Simulation summary

Q: What does HSE03 give for Fe$_2$NiB$_2$ (P2/m)?
A: The theoretical electronic band gap is 0.00 eV.